| crystal | space group | method | calculated electronic band gap [eV] |
|---|---|---|---|
| Ni3Ti2Te3O16 | Cm | r2SCAN+U | 1.1 |
| BaCaV2O7 | Pnma | hybrid DFT (HSE06) | 4.8 |
| Pb2UO2(TeO3)3 | P21/c, monoclinic | hybrid DFT (HSE06) | 3.4 |
| Na3POSe3 | Cmc21, orthorhombic | hybrid DFT (HSE06) | 3.0 |
| Sr8As5H | I-4, tetragonal | r2SCAN+rVV10 | 1.7 |
| Ti2SnTaO8 | Cmmm | r2SCAN+U | 0.6 |
| Rb3CeSc2Te6 | C2/m, monoclinic | hybrid DFT (HSE06) | 1.8 |
| Gd2TiMoO8 | I-4 | hybrid DFT (HSE06) | 3.9 |
| Mn2NbSe6 | C2/m, monoclinic | hybrid DFT (HSE06) | 0.0 |
| CsK2OI | P4/mmm | hybrid DFT (HSE06) | 1.7 |
| CaFe2Br8 | C2/m, monoclinic | hybrid DFT (HSE06) | 2.9 |
| RaSbO2Cl | Cmcm, orthorhombic | hybrid DFT (HSE06) | 3.8 |
| La3RhGe2 | Pnma, orthorhombic | hybrid DFT (HSE06) | 0.0 |
| SrIn8Bi6 | R-3, rhombohedral | r2SCAN+rVV10 | 0.0 |
| HgCdTeSe | R3m, rhombohedral | hybrid DFT (HSE06) | 0.4 |
| Ba4OF6 | P63mc, hexagonal | DFT (r2SCAN) | 4.3 |
| RbYCu2Sb2 | P-3m1, trigonal | hybrid DFT (HSE06) | 0.0 |
| K6AlP3 | P21/m, monoclinic | hybrid DFT (HSE06) | 1.3 |
| CsNaPuBr6 | P-31c, trigonal | hybrid DFT (HSE06) | 2.3 |
| Y3Pd2Ga | P4/mmm, tetragonal | DFT (r2SCAN) | 0.0 |
| Fr2ReI6 | Fm-3m, cubic | r2SCAN+rVV10 | 1.4 |
| MgMoF5 | C2/c, monoclinic | hybrid DFT (HSE06) | 4.0 |
| Ac3Cu2RhO9 | C2/m, monoclinic | hybrid DFT (HSE06) | 1.1 |
| Fe4As5O13 | P-1 | hybrid DFT (HSE06) | 1.6 |